Simulation summary

With DFT (LDA), we obtain for the (110) surface of Co4Pt4Ni (I4/mmm) (11.2 Å film) a magnetic moment of 1.0 μB per atom.
Calculations on a slab cut parallel to the (110) plane of Cu2RhHf3 (about 9 Å thick ({110} on the underlying cubic axes)) with DFT-HSE06 yield a density of states N(E) averaged over approximately EF ± 0.2 eV of 0.659 states/eV per atom.
With PET-OMat-S (machine-learned potential), we obtain for the (010) surface of La2NiAgZn (P21/m) (4.5 Å film) a surface energy of 0.8 J/m2.
With MACE-MPA-0 (machine-learned potential), we obtain for the (010) surface of Na2AuCoO4 (Amm2) (9.0 Å film) (remark: not the ground state) a surface energy of 0.4 J/m2.
With DFT-PBEsol, we obtain for the (10-10) Bi2NiAu surface (P-3m1) (11.3 Å film) a density of states N(E) averaged over approximately EF ± 0.2 eV of 0.494 states/eV per atom.
With PET-OMat-S (machine-learned potential), we obtain for Ga2AuPd2 (P4/mbm) an E_form of -0.5 eV atom⁻¹.
Calculations on a neutral Ni antisite on the B site (NiB) (3-fold site) in NiCeB4 (I4/mmm) (24-atom cell, from the pure elements) with DFT-r2SCAN yield a formation enthalpy of 1.7 eV.
Calculations on a slab cut parallel to the (001) plane of In2PdLa (about 11 Å thick, with Cd for the outermost In) with rev-vdW-DF2 yield an electron work function of 4.0 eV.
Calculations on the (10-10) surface of VMoF6 (R-3) (4.5 Å film) with r2SCAN+rVV10 yield a largest atomic spin magnetic moment of 1.946 Bohr magnetons.
Calculations on Zn2AgZr (Fm-3m) with DFT-PBEsol yield an atomic volume of 16 A^3/atom.
Calculations on the (10-11) surface of Li2CaAg2P2 (R-3m) (7.3 Å film) with DFT-HSE06 yield a calculated band gap Eg of 1.0 eV.
Calculations on Rb2AsOF5 (I4mm) with DFT-PBEsol yield a Voigt–Reuss–Hill shear modulus of 7.77 GPa, a Young's modulus (Voigt–Reuss–Hill average) of 20.35 GPa, a C11 of 29.14 GPa, a C12 of 12.31 GPa and a C13 of 12.71 GPa.
With r2SCAN+D3(BJ)-ATM+SOC, we obtain for Ru2PtCuAl2 (Cmmm) an atomic volume of 13 A^3/atom.
Calculations on a neutral Ge vacancy (VGe) (site 2 of 5) in Sn5Ge5Si6 (P1) (32-atom cell, from the pure elements) with DFT-PBEsol (remark: doubtful) yield a formation enthalpy of 0.7 eV.
Calculations on the (11-20) face of RuO3 (ruthenium trioxide) (P6322) (9.4 Å film) with DFT-HSE06 yield an electron work function of 7.0 eV.
With DFT-r2SCAN, we obtain for the (110) La5As4Bi surface (I4/mmm) (9.3 Å film) an IP of 3.7 eV.
With DFT-HSE06, we obtain for Mn substituting for Mg in zinc-blende MgSe (F-43m) (1 in 27) an a-axis lattice constant of 5.953 angstrom, a mean distance between the dopant and its 4 nearest neighbours of 2.570 angstrom and a volumetric strain based on volume per atom of -0.050 %.
Calculations on the (100) Zn2CdSSe2 surface (I-4m2) (10.0 Å film) with BLYP yield an EA of 3.9 eV.
With DFT-r2SCAN, we obtain for the (100) Mo6WNb3 surface (P21/m) (15.0 Å film) an electron work function of 3.6 eV.
With PET-OMAD-S (machine-learned potential), we obtain for the (100) AgAu2 surface (Cmcm) (6.1 Å film) a surface energy of 1.2 J/m2.
Calculations on La-site Zr (ZrLa) (next to 4 Al and 4 Mg) in Al2La3Mg (P-3m1) (1 in 18) with rev-vdW-DF2 yield a density of states N(E) averaged over approximately EF ± 0.4 eV of 0.731 states/eV per atom.
Calculations on AlGaSrS4 (P4/nbm) with DFT-PBEsol yield a mh* (harmonic average over directions) of 0.871 m₀, a Voigt–Reuss–Hill shear modulus of 23.83 GPa, a Young's modulus (Voigt–Reuss–Hill average) of 59.31 GPa, a C11 of 64.01 GPa and a C12 of 20.63 GPa.
With DFT-r2SCAN, we obtain for the (101) ZnMg4Sr5 surface (P4/mmm) (15.9 Å film) an electron work function of 2.8 eV.
Calculations on a slab cut parallel to the (10-10) plane of AlCo3Sc2 (about 9 Å thick (on the ordered crystal's own axes), with Ir for the outermost Co) with GAM yield a magnetic moment of 0.4 μB per atom.